Simulation summary

compound & system & method & remark & transition-state energy (relative to the separated reactants) [eV] & activation barrier (from the adsorbed state) [eV] & shift of the transition-state energy by the inhibitor (inhibited less uninhibited surface, each at its best site) [eV] & reaction energy (from the separated reactants to the separated products) [eV] \\
\hline
amorphous SiO$_2$ with 4.1 OH/nm² & reaction O-H* + Ta(NMe2)5 → O-Ta(NMe2)4* + HNMe2 (Ta(NMe2)5 = pentakis(dimethylamido)tantalum) at a full inhibitor layer of acetic acid (bound by AcOH + OH* → C2H3O2* + H2O; 3.4 per nm²), slab cell with a surface area of 1.45 nm² & rev-vdW-DF2//r²SCAN+rVV10 & not checked against measurements; one patch of a glass that a learned potential made; the slab has a lower form & 0.91 & 1.50 & 2.00 & 0.06 \\